α-cristobalite SiO2(101) with 4.9 single silanols per nm², band of the O-H stretch of OH bonded to Si (one mode per cell) at the reacting site after the step O-HfCl3* + MeNH2 → O-HfCl2(NHMe)* + HCl (earlier: HfCl4 binds at O-H and loses Cl as HCl), 1.6 nm² cell / r2SCAN+rVV10 (remark: not checked against measurements; the product may have lower forms) / infrared intensity (per cell, field normal to the surface): 6.4 km/mol
clean Ru(0001) surface, band of the rock of CH3 bonded to C (mixed with the twist of CH2 bonded to C and Zn; the highest in wavenumber of 4 such; one mode per cell) at the reacting site after the step ZnEt2 → ZnEt* + Et*, 1.0 nm² cell / r2SCAN+rVV10 (remark: not checked against measurements; the product may have lower forms) / infrared intensity (per cell, field normal to the surface): 0.0 km/mol
bare Mo(110), band of the symmetric Mo-C stretch of C bonded to Co, three Mo and O (mixed with the skeletal bend at C bonded to Co, three Mo and O; one mode per cell) at the reacting site after the step CoCp(CO)2 → Co(C5H5)(CO)* + CO*, 1.1 nm² cell / r2SCAN+rVV10 (remark: not checked against measurements; the product may have lower forms) / infrared intensity (per cell, field normal to the surface): 13 km/mol
hydroxylated monoclinic HfO2(-111), with 2.3 terminal OH and 2.3 bridging OH per nm², band of the Hf-O stretch of OH bonded to Hf (one mode per cell) at the reacting site after the step O-H* + RuCp2 → O-Ru(C5H5)* + CpH, 1.3 nm² cell / PBEsol (remark: not checked against measurements; the product may have lower forms; less sure, as it couples to atoms that were held) / infrared intensity (per cell, field normal to the surface): 27 km/mol
surface-hydroxylated α-Al$_2$O$_3$(0001) with bridge-bonded OH at an areal density of 15.3 nm⁻², band of the O-H stretch of OH bonded to two Al (the higher in wavenumber of 2 such; 3 modes per cell) at the reacting site before the step O-H* + SiPh(OMe)3 → O-SiPh(OMe)2* + MeOH, 1.4 nm² cell / PBEsol (remark: not checked against measurements; rough, from few k-points) / infrared intensity (per cell, summed over both in-plane directions): 15 km/mol
otherwise H-passivated (110) surface of Si, band of the rock of GeH3 bonded to Ge (mixed with the motion of the slab's own bonds; one mode per cell) at the reacting site after the step Ge2H6(g) → Ge2H5* + H* (at two bonded surface atoms (bare Si and bare Si)), 1.3 nm² cell / PBEsol (remark: not checked against measurements; the product may have lower forms) / infrared intensity (per cell, field normal to the surface): 9.5 km/mol
β-Si3N4(0001) with 6.0 OH and 6.0 NH per nm², band of the antisymmetric Si-N stretch of NH bonded to two Si (mixed with the Si-O stretch of OH bonded to Si; one mode per cell) at the reacting site before the step O-H* + HfCl4 → O-HfCl3* + HCl, 1.5 nm² cell / HSE06-D3(BJ) (remark: not checked against measurements) / infrared intensity (per cell, field normal to the surface): 36 km/mol
clean Rh(111) surface, band of the in-plane vibration of H bonded to three Rh (mixed with the up-and-down vibration of H bonded to three Rh; the higher in wavenumber of 2 such; one mode per cell) at the reacting site after the step SiH2Cl* → SiH2* + Cl* (earlier: SiH2Cl2 dissociates at its bond to Cl), 1.0 nm² cell / r2SCAN+rVV10 (remark: not checked against measurements; the product may have lower forms) / infrared intensity (per cell, field normal to the surface): 0.5 km/mol
a-InGaZnO$_4$ surface at a coverage of 6.9 OH/nm², band of the bend of OH bonded to Ga and In (the lower in wavenumber of 2 such; one mode per cell) at the reacting site before the step O-ZrCl3* + H2O → O-ZrCl2(OH)* + HCl (earlier: ZrCl4 binds at O-H and loses Cl as HCl), 1.2 nm² cell / PBEsol (remark: not checked against measurements; one small patch, and a learned potential made the glass; other bonds also changed, which the equation doesn't show; less sure, as it couples to atoms that were held; rough, from few k-points) / infrared intensity (per cell, summed over both in-plane directions): 42 km/mol